- KGaTe₃ in P1: r²SCAN+rVV10 occupation n_3p per K atom 6.0, band center ε_3p − E_VBM of occupied K states -14.16 eV, occupation n_4s per Ga atom 1.1, band center ε_4s − E_VBM of occupied Ga states -6.72 eV, occupation n_4p per Ga atom 1.9, occupation n_5s per Te atom 1.8
- HfZrTiIr in Imm2: r2SCAN meta-GGA occupation n_5d per Hf atom 3.0, occupied Hf 5d band center relative to the Fermi level -2.41 eV, occupation n_4d per Zr atom 3.2, occupied Zr 4d band center relative to the Fermi level -1.90 eV, occupation n_3d per Ti atom 2.9, occupied Ti 3d band center relative to the Fermi level -1.46 eV